First-principles data

compound; system; method; remark; vacuum-referenced VBM of the slab's upper half [eV]; E_CBM − E_vac for the slab's top half [eV]
hydroxylated MgO(111) with 9.8 of its 13.1 bridging OH groups per nm² replaced by Br; 0.92 nm² slab cell; r²SCAN+rVV10; a rebuilt layer, which a real surface needn't reach; -7.23; -3.22
initially bare α-Al2O3(0001), after replacing 7.3 O per nm² by S; 1.37 nm² slab cell; r²SCAN+rVV10; a rebuilt layer, which a real surface needn't reach; -6.53; -3.05
initially bare m-WO3(001) at an oxygen replacement density of 2.8 nm⁻², with 2 F taking the place of each O; 1.08 nm² slab cell; HSE06//r²SCAN+rVV10; -; -10.01; -7.07
a rearranged form of bare monoclinic ZrO2(001), after adsorbing 5.6 HCl per nm²; 1.07 nm² cell; HSE06//r²SCAN+rVV10; a rebuilt layer, which a real surface needn't reach; -8.13; -3.27
diamond(100)-(2×1), with one H on each dimer atom, after replacing 4.0 H per nm² by Cl; 1.01 nm² cell; HSE06//r²SCAN+rVV10; r2SCAN+rVV10 missed its lab check on level shifts; -6.32; -0.84
GaAs (110) surface, bare before adsorption, with 11.8 × 10¹⁴ Br atoms/cm² adsorbed; 1.35 nm² slab cell; HSE06//r²SCAN+rVV10; "a rebuilt layer, which a real surface needn't reach; r2SCAN+rVV10 missed its lab check on level shifts"; -6.63; -4.28
InP (110) surface, bare before adsorption, with 2.0 × 10¹⁴ O atoms/cm² adsorbed; 1.47 nm² slab cell; HSE06//r²SCAN+rVV10; "a rebuilt layer, which a real surface needn't reach; r2SCAN+rVV10 missed its lab check on level shifts"; -5.63; -3.89
Ge(100)-(2×1) + 1 H per dimer atom + 6.3 O/nm²; 1.28 nm² slab cell; r²SCAN+rVV10; "a rebuilt layer, which a real surface needn't reach; this method missed its lab check on level shifts"; -5.33; -4.10
H-covered 4H-SiC(11-20) (bare starting surface, 11.2 H nm⁻²); 1.07 nm² slab cell; r²SCAN+rVV10; this method missed its lab check on level shifts; -5.33; -2.94